First-principles data

With r²SCAN, we obtain for Ba1 Bi1 F7 Zn1 (P21/c) a theoretical density of 6.11 g cm⁻³ and a cohesion energy of 4.24 eV atom⁻¹. With r²SCAN, we obtain for Mg4Mn3Ga3 (Pmna) a theoretical density of 4.43 g cm⁻³, a decomposition energy (negative if stable) of -3 meV atom⁻¹, a cohesion energy of 2.68 eV atom⁻¹ and a D(EF) of 0.44 per eV per atom. Calculations on VMoCoAgZnSi (P1) with r²SCAN yield a theoretical density of 8.39 g cm⁻³ and a decomposition energy (negative if stable) of 105 meV atom⁻¹. Calculations on Cu2 Mg1 S5 Y2 (Cmc21) with r²SCAN+rVV10 yield a theoretical density of 3.92 g cm⁻³, a decomposition energy (negative if stable) of 72 meV atom⁻¹ and a cohesion energy of 4.98 eV atom⁻¹. With r²SCAN, we obtain for Co1 Mn1 Na1 Rb1 Se3 (P-1) a theoretical density of 4.11 g cm⁻³, a decomposition energy (negative if stable) of 39 meV atom⁻¹, a cohesion energy of 3.44 eV atom⁻¹ and a D(EF) of 0.14 per eV per atom. With r²SCAN, we obtain for CsPF6 (cesium hexafluorophosphate) (F-43m) a theoretical density of 2.59 g cm⁻³, a decomposition energy (negative if stable) of 23 meV atom⁻¹ and a cohesion energy of 4.18 eV atom⁻¹. Calculations on LaMoGa (Pmmn) with r²SCAN yield a theoretical density of 7.07 g cm⁻³, a decomposition energy (negative if stable) of 72 meV atom⁻¹, a cohesion energy of 4.52 eV atom⁻¹ and a D(EF) of 0.64 per eV per atom. With r²SCAN, we obtain for Al3 Cr1 Ru1 (P4mm) a theoretical density of 5.52 g cm⁻³, a decomposition energy (negative if stable) of 18 meV atom⁻¹, a cohesion energy of 4.65 eV atom⁻¹ and a D(EF) of 0.16 per eV per atom. With r²SCAN+rVV10, we obtain for Sb7 Se13 Ta1 (R3m) a theoretical density of 5.05 g cm⁻³, a decomposition energy (negative if stable) of 113 meV atom⁻¹ and a cohesion energy of 3.27 eV atom⁻¹. Calculations on As1 Sb1 Sn3 (C2/m) with r²SCAN+rVV10 yield a theoretical density of 6.94 g cm⁻³, a cohesion energy of 3.25 eV atom⁻¹ and a D(EF) of 0.381 per eV per atom. With r²SCAN+rVV10, we obtain for F8 Mg1 Mo1 (P-3) a theoretical density of 3.51 g cm⁻³, a decomposition energy (negative if stable) of 29 meV atom⁻¹ and a cohesion energy of 4.52 eV atom⁻¹. Calculations on Si2 Sr1 V3 (C2/m) with r²SCAN yield a theoretical density of 4.08 g cm⁻³, a decomposition energy (negative if stable) of 108 meV atom⁻¹, a cohesion energy of 4.64 eV atom⁻¹ and a D(EF) of 0.61 per eV per atom. Calculations on Pd1 S2 Ti1 (P4/mmm) with r²SCAN+rVV10 yield a theoretical density of 5.35 g cm⁻³, a decomposition energy (negative if stable) of 317 meV atom⁻¹, a cohesion energy of 4.74 eV atom⁻¹ and a D(EF) of 0.58 per eV per atom. With r²SCAN, we obtain for Be3 O4 Si1 (C222) a theoretical density of 2.91 g cm⁻³, a decomposition energy (negative if stable) of 209 meV atom⁻¹ and a cohesion energy of 6.03 eV atom⁻¹. With r²SCAN+rVV10, we obtain for Pr2Cd3Sb4 (Cmcm) a theoretical density of 7.69 g cm⁻³, a decomposition energy (negative if stable) of 42 meV atom⁻¹ and a D(EF) of 0.47 per eV per atom. Calculations on SrO2 (strontium peroxide) (Cmmm) with r²SCAN yield a theoretical density of 4.37 g cm⁻³, a decomposition energy (negative if stable) of 130 meV atom⁻¹ and a cohesion energy of 4.46 eV atom⁻¹. When SrO2 (tetragonal, I4/mmm) is measured, the density is 4.71 g/cm³ (X-ray density).